Compound, Symmetry, System, Functional, Remark, Result
HfTiO4, P-1, interstitial O, r2SCAN with HSE06 band edges, -, (2+/1+) level relative to the valence band maximum 0.61 eV; (2+/1+) level's depth below the conduction band minimum 4.31 eV; (1+/0) level relative to the valence band maximum 1.26 eV; (1+/0) level's depth below the conduction band minimum 3.66 eV; (0/2−) level relative to the valence band maximum 2.17 eV; (0/2−) level's depth below the conduction band minimum 2.75 eV
GaAl2Sb3, Cc, Mg on the Ga site, HSE06, -, (0/1−) level relative to the valence band maximum 0.03 eV; (0/1−) level's depth below the conduction band minimum 1.56 eV
BiCuW2O8, P-1, Eu on the Bi site, r2SCAN with HSE06 band edges, "further charges may be stable; Its formation energy is below zero at every Fermi level, so either the crystal takes up this defect in bulk, or a competing phase that would limit it isn't listed", unpaired electron count at charge 0 6; unpaired electron count at charge -1 7
Sr2VN3 (001) surface, C2/c, "terminated by N over Sr, from the bulk band edges", r2SCAN, -, valence band maximum below the vacuum level 4.12 eV